According to hybrid DFT (HSE06), CuCd2GaTe4 in I-4 has an atomic volume of 31.2 Å^3/atom. According to the RPA on the rivals' mixture (on r2SCAN's orbitals), Ta5N6 in P63/mcm has a ΔE_RPA relative to the competing phase mixture of -7 meV per atom. According to DFT (r2SCAN), ScTiP in P4/nmm has an atomic volume of 16.6 Å^3/atom. As measured, CdSiP2 (I-42d) has a formation enthalpy of -108.8 kJ/mol, or -0.2819 eV/atom. At the DFT (r2SCAN) level, cadmium silicon phosphide chalcopyrite shows a formation energy of -0.29 eV atom⁻¹. At the DFT (r2SCAN) level, TiNiGe (013) in Pnma (non-spin-polarized) shows a work function Φ of 4.45 eV. At the derived from VASP (r2SCAN) and from the RPA on formation and cohesion (on r2SCAN's orbitals) level, 4H-barium ruthenate shows a random-phase approximation energy of formation relative to the DFT value of 0.10 eV atom⁻¹. According to DFT (r2SCAN), Fe3Co in P4/mmm has a D_calc of 8.17 g/cm3, an energy relative to the most stable decomposition products of -1 meV per atom and a N(EF) of 0.32 per eV per atom. According to r2SCAN+rVV10, ordered Mg0.5Hg0.25Zn0.25Se in I-42m has a net magnetic moment μ of 0.00 μB/atom.